Computed values

Formula	System	Functional	Remark	Result
gas-phase reaction W(NtBu)2H(NMe2) → W(NtBu)2 + HNMe2	-	ωB97M-V//PBE0-D3(BJ)	not checked against measurements; spin-contaminated	ΔrH(298 K) 328.3 kJ/mol; ΔG_r at 298 K and 1 bar 279 kJ/mol; ΔG_r at 500 K and 1 bar 243 kJ/mol; ΔG_r at 700 K and 1 bar 209 kJ/mol
gas-phase reaction Rh(cod)Cp → RhCp + cod	cod: 1,5-cyclooctadiene	CCSD(T)//PBE0-D3(BJ)	not checked against measurements	heat of reaction, ΔH, at 298 K 387.7 kJ/mol
gas-phase reaction Al(C2H5)2(EtCp) → Al(C2H5)2(CH3) + cyclo[C(CH2)CHCHCHCH]	-	rev-vdW-DF2//PBE0-D3(BJ)	not checked against measurements	heat of reaction, ΔH, at 298 K 143.3 kJ/mol
silylation channel of the gas-phase Al(CH3)2Cl + SiH2Cl2 reaction leading to Al(SiHCl2)(CH3)2 + HCl	-	PW6B95-D3(BJ)//ωB97X-D3(BJ)	not checked against measurements	reaction enthalpy ΔH_r (298 K) 164.0 kJ/mol
gas-phase reaction SiCl3OCH(CH3)2 → SiCl3OCHCH3 + CH3	-	CCSD(T)//PBE0-D3(BJ)	not checked against measurements	heat of reaction, ΔH, at 298 K 373.3 kJ/mol
gas-phase reaction cyclo[C(CHCH2)CHCHCHCHCH] → cyclo[C(CHCH)CHCHCHCHCH] + H	-	r2SCAN+rVV10//PBE0-D3(BJ)	not checked against measurements	heat of reaction, ΔH, at 298 K 441.8 kJ/mol
the gas-phase abstraction GeCl2 + SiH3 → GeCl + SiH3Cl	-	PBE0-D3(BJ)//ωB97X-D3(BJ)	-	reaction enthalpy ΔH_r (298 K) -41.3 kJ/mol
the gas-phase reaction NbCl5 + SiH4 → NbHCl4 + SiH3Cl	-	ωB97M-V//PBE0-D3(BJ) in PySCF	not checked against measurements	ΔrH(298 K) 10.4 kJ/mol
abstraction reaction MoF6 + SiCl3 → MoF5 + SiCl3F in the gas phase	-	PBE0-D3(BJ)//ωB97X-D3(BJ)	the same calculation in ωB97M-V missed its lab check on transition metals' reaction enthalpies	reaction enthalpy ΔH_r (298 K) -265.4 kJ/mol
gas-phase oxidative addition of HI to RhCl(PF3) to form RhHClI(PF3)	-	r2SCAN-D4//ωB97X-D3(BJ)	the same calculation in ωB97M-V missed its lab check on transition metals' reaction enthalpies	reaction enthalpy ΔH_r (298 K) -197.2 kJ/mol
the gas-phase reaction W(NEtMe)6 + NH3 → W(NH2)(NEtMe)5 + HNEtMe	-	r2SCAN-D4//PBE0-D3(BJ)	not checked against measurements	ΔrH(298 K) -5.4 kJ/mol
gas-phase reaction Ti(NMe2)3(OEt) → Ti(NMe2)3(OH) + C2H4	-	PBE0-D3(BJ)	not checked against measurements	ΔrH(298 K) 79.5 kJ/mol; ΔrS(298 K, 1 bar) 166 J/(mol K)
the gas-phase reaction cyclo[C(CH2CH3)CH2CH2CH2CH2CH] → cyclo[C(CHCH2)CH2CH2CH2CH2CH] + H2	-	optB88-vdW//PBE0-D3(BJ)	not checked against measurements	heat of reaction, ΔH, at 298 K 93.4 kJ/mol
gas-phase abstraction Ru(CH2CHCHCH2)(PhEt) + H → Ru(cyclo[C(CHCH3)CHCHCHCHCH])(CH2CHCHCH2) + H2	PhEt: ethylbenzene	ωB97M-V//ωB97X-D3(BJ)	this method missed its lab check on transition metals' reaction enthalpies	reaction enthalpy ΔH_r (298 K) -53.7 kJ/mol; reaction Gibbs free energy (T = 100 °C, p = 1 bar) -62.2 kJ/mol; reaction Gibbs free energy (T = 200 °C, p = 1 bar) -64.9 kJ/mol; reaction Gibbs free energy (T = 300 °C, p = 1 bar) -67.8 kJ/mol; reaction Gibbs free energy (T = 400 °C, p = 1 bar) -70.8 kJ/mol
gas-phase protolysis MoH2Cp2 + HI → MoHCp2I + H2	-	ωB97M-V//ωB97X-D3(BJ)	this method missed its lab check on transition metals' reaction enthalpies	reaction enthalpy ΔH_r (298 K) -72.9 kJ/mol; reaction Gibbs free energy (T = 100 °C, p = 1 bar) -63.3 kJ/mol; reaction Gibbs free energy (T = 200 °C, p = 1 bar) -60.7 kJ/mol; reaction Gibbs free energy (T = 300 °C, p = 1 bar) -58.1 kJ/mol; reaction Gibbs free energy (T = 400 °C, p = 1 bar) -55.7 kJ/mol
gas-phase reaction VCp2 + NH3 → VCp(NH2) + CpH	-	CCSD(T)//PBE0-D3(BJ)	not checked against measurements	ΔrH(298 K) 192.2 kJ/mol